Formula & Space group & Theory & Result \\
\hline
C13H12N2O4S2 & P-1 & r2SCAN+rVV10 & average Bader charge of C 0.36 e; average Bader charge of H 0.07 e; average Bader charge of O -1.06 e; average Bader charge of N -0.91 e; average Bader charge of S 0.25 e \\
C$_{18}$H$_{42}$B$_{20}$ & P-1, #2 & r2SCAN+rVV10 & average Bader charge of C -0.39 e; average Bader charge of H -0.28 e; average Bader charge of B 0.93 e \\
La$_2$Ir$_3$CuAs$_4$ & P-4m2, #115 & r²SCAN & average Bader charge of La 1.61 e; average Bader charge of Ir -0.81 e; average Bader charge of Cu 0.13 e; average Bader charge of As -0.23 e \\
RbTaSi$_3$O$_9$ & P-6c2, #188 & r²SCAN & average Bader charge of Rb 0.91 e; average Bader charge of Ta 3.16 e; average Bader charge of Si 3.34 e; average Bader charge of O -1.56 e \\
Ba$_5$AlAt$_5$ & C2/m, #12 & r2SCAN+rVV10 & average Bader charge of Ba 1.26 e; average Bader charge of Al -2.17 e; average Bader charge of At -0.82 e \\
K$_2$NaInH$_6$ & Fm-3m, #225 & r²SCAN & average Bader charge of K 0.82 e; average Bader charge of Na 0.82 e; average Bader charge of In 1.21 e; average Bader charge of H -0.61 e \\
FeP3O9 & P212121 & r2SCAN+U & average Bader charge of Fe 2.11 e; average Bader charge of P 3.89 e; average Bader charge of O -1.53 e \\
EuMn$_2$O$_8$ & P-3m1, #164 & r2SCAN+rVV10 & average Bader charge of Eu 2.09 e; average Bader charge of Mn 2.09 e; average Bader charge of O -0.78 e \\
La$_4$GaTe$_2$Se & P2/m, #10 & r2SCAN+rVV10 & average Bader charge of La 1.51 e; average Bader charge of Ga -1.83 e; average Bader charge of Te -1.36 e; average Bader charge of Se -1.47 e \\
LiIn$_2$S$_3$I & Cm, #8 & r2SCAN+rVV10 & average Bader charge of Li 0.89 e; average Bader charge of In 1.31 e; average Bader charge of S -1.01 e; average Bader charge of I -0.49 e \\
ordered Hf$_{0.5}$Ti$_{0.5}$Ga & I4$_1$md, #109 & r²SCAN & average Bader charge of Hf 1.37 e; average Bader charge of Ti 1.24 e; average Bader charge of Ga -1.31 e \\
NaNbN$_2$ & R-3m, #166 & r²SCAN & average Bader charge of Na 0.85 e; average Bader charge of Nb 2.44 e; average Bader charge of N -1.65 e \\
Pd$_7$Cu$_2$Zn$_2$ & C2/m, #12 & r²SCAN & average Bader charge of Pd -0.20 e; average Bader charge of Cu 0.21 e; average Bader charge of Zn 0.49 e \\
C$_{28}$H$_{18}$N$_6$O$_{10}$Zn$_2$ & P-1, #2 & r2SCAN+rVV10 & average Bader charge of Zn 1.38 e; average Bader charge of C 0.49 e; average Bader charge of O -1.24 e; average Bader charge of N -1.00 e; average Bader charge of H 0.10 e \\
V$_3$CSe$_3$ & P2$_1$/m, #11 & r²SCAN & average Bader charge of V 1.40 e; average Bader charge of C -1.81 e; average Bader charge of Se -0.79 e \\
ordered LaMg$_{0.5}$Zn$_{1.5}$Cu$_2$ & P-4m2, #115 & r²SCAN & average Bader charge of La 1.47 e; average Bader charge of Mg 1.41 e; average Bader charge of Cu -0.81 e; average Bader charge of Zn -0.37 e \\
Na3AuGe4 & Pmmn & r²SCAN & average Bader charge of Na 0.83 e; average Bader charge of Au -0.92 e; average Bader charge of Ge -0.39 e \\
Hf$_2$TcIr & Fm-3m, #225 & r²SCAN & average Bader charge of Hf 1.63 e; average Bader charge of Tc -1.07 e; average Bader charge of Ir -2.19 e \\
NiGa$_2$Al$_6$ & Immm, #71 & r²SCAN & average Bader charge of Ni -3.95 e; average Bader charge of Ga -2.47 e; average Bader charge of Al 1.48 e \\
Ti$_3$W$_3$B$_4$ & Amm2, #38 & r²SCAN & average Bader charge of Ti 1.27 e; average Bader charge of W 0.33 e; average Bader charge of B -1.20 e \\
La6OsPt2Cl3 & C2/m & r2SCAN+rVV10 & average Bader charge of La 1.45 e; average Bader charge of Os -2.11 e; average Bader charge of Pt -1.97 e; average Bader charge of Cl -0.89 e \\
C14H26AuF6N10Ni2O4P & P-1 & r2SCAN+rVV10 & average Bader charge of Ni 1.25 e; average Bader charge of Au 0.90 e; average Bader charge of C 0.70 e; average Bader charge of P 4.00 e; average Bader charge of O -1.24 e; average Bader charge of N -1.22 e \\
CsNiUS$_3$ & Cmcm, #63 & r2SCAN+rVV10 & average Bader charge of Cs 0.81 e; average Bader charge of Ni 0.40 e; average Bader charge of U 2.02 e; average Bader charge of S -1.08 e \\
LiCm$_2$RuO$_6$ & P2$_1$/c, #14 & r²SCAN & average Bader charge of Li 0.90 e; average QTAIM charge on Cm 2.16 e; average Bader charge of Ru 2.02 e; average Bader charge of O -1.21 e \\